Rb2Cr2O(AsO4)2 in Pnma / HSE / maximum absolute local magnetic moment on Cr (atomic-sphere integration) 2.42 μ_B